{"compound": "V8AlN9", "space_group": "No. 166", "method": "r²SCAN", "net moment [μB/atom]": 0.00}
{"compound": "VRu2AlSr2O10", "space_group": "No. 5", "method": "r²SCAN", "density [g/cm³]": 4.96, "energy above competing phases [meV/atom]": 70, "cohesive energy [eV/atom]": 5.68}
{"compound": "SnCaGe6Se8", "space_group": "No. 71", "method": "r²SCAN+rVV10", "energy of formation [eV/atom]": -0.44}
{"compound": "RbNdTa2O6", "space_group": "P4/mmm", "system": "no spin", "method": "r²SCAN", "density [g/cm³]": 8.68, "states at Fermi level [per eV per atom]": 0.28}
{"compound": "(001) Pr2B4O8ICl surface", "space_group": "No. 1", "method": "r²SCAN+rVV10", "surface energy [J/m2]": 0.13}
{"compound": "Ba2Sr2BiSbTe", "space_group": "P212121", "method": "optB86b-vdW", "energy of formation [eV/atom]": -1.30}
{"compound": "HfTi2O6", "space_group": "C2/c", "method": "r²SCAN", "net moment [μB/atom]": 0.00}
{"compound": "Y2Sr3Si3", "space_group": "No. 15", "method": "r²SCAN", "volume [Å³/atom]": 32.4}
{"compound": "GaP3N6", "space_group": "No. 2", "method": "r²SCAN+rVV10", "calculated band gap [eV]": 4.38}
{"compound": "RuCaO5", "space_group": "No. 9", "method": "r²SCAN", "remark": "the magnetic order is undecided", "largest atomic moment [μB]": 0.07, "magnetisation [T]": 0.00, "lead of parallel spins over the best other order [meV per magnetic atom]": 0.0}
{"compound": "trisilver phosphate", "space_group": "No. 218", "method": "r²SCAN+rVV10", "density [g/cm³]": 6.49, "cohesive energy [eV/atom]": 4.30, "measured": "density 6.37 g/cm³ (cubic, 298 K)"}
{"compound": "Zn2HfMg", "space_group": "No. 25", "method": "r²SCAN", "calculated band gap [eV]": 0.00}
{"compound": "NiBaC", "space_group": "No. 11", "method": "r²SCAN", "net moment [μB/atom]": 0.07}
{"compound": "CaMnN2", "space_group": "P21/c", "system": "double counting: following, bands: pbesol, kelvin: 600", "method": "PBEsol+DMFT at 600 K", "magnetic ions' share of the states at the poorer edge of the gap by DMFT, taken as 0 if there is no gap or a wide band sets it [%]": 0.00}
{"compound": "GaMnCuO4", "space_group": "No. 74", "method": "r²SCAN+rVV10", "density [g/cm³]": 5.93, "cohesive energy [eV/atom]": 4.90}
{"compound": "Ti4Mn2AlC5", "space_group": "P63/mmc", "method": "r²SCAN", "shear modulus [GPa]": 153, "Young's modulus [GPa]": 369}
{"compound": "NiBiY2O6", "space_group": "No. 1", "method": "r²SCAN+U+rVV10", "volume [Å³/atom]": 13.5}
{"compound": "MgBe4CN2", "space_group": "R-3m", "method": "r²SCAN", "density [g/cm³]": 2.86, "energy above competing phases [meV/atom]": 13, "cohesive energy [eV/atom]": 5.12}
{"compound": "BeMg4Si5F30", "space_group": "No. 1", "method": "r²SCAN", "energy of formation [eV/atom]": -3.54}
{"compound": "Pt2NiSc", "space_group": "No. 123", "method": "r²SCAN", "bulk modulus [GPa]": 198}
{"compound": "Al20Fe10Mo3Si6", "space_group": "No. 139", "method": "r²SCAN", "density [g/cm³]": 5.09, "energy above competing phases [meV/atom]": 23, "cohesive energy [eV/atom]": 4.47, "states at Fermi level [per eV per atom]": 0.07}
{"compound": "silver metaniobate", "space_group": "No. 80", "method": "r²SCAN", "energy of formation [eV/atom]": -1.95}
{"compound": "LiMn8Al3B8", "space_group": "P2/m", "method": "r²SCAN", "density [g/cm³]": 5.25, "cohesive energy [eV/atom]": 4.74, "states at Fermi level [per eV per atom]": 0.37}
{"compound": "Bi5Ni2ScY2", "space_group": "No. 115", "method": "r²SCAN+rVV10", "net moment [μB/atom]": 0.00}